Computed values

| crystal | case | method | remark | ground-state QTAIM charge of W [e] | W Bader charge (core-hole state, incl. hole charge) [e] | local spin magnetic moment on W in the ground state [Bohr magnetons] | μ_spin(W) with the core hole [Bohr magnetons] | highest minus lowest initial-state W 4f7/2 core-level shift (CLS) among like atoms [eV] |
|---|---|---|---|---|---|---|---|---|
| W(110) (clean surface) | surface W atom (bonded to 10 W, and to F of the adsorbate; level with the adsorbate-free surface's top heavy atom; one of 8 alike) beside reacted MoF6 (split into F4Mo (on W) and 2 × F (on W)), adsorption density 0.88 nm⁻² | r²SCAN on r²SCAN+rVV10 geometries | other products may be lower | 0.29 | -0.30 | 0.00 | -0.11 | 0.28 |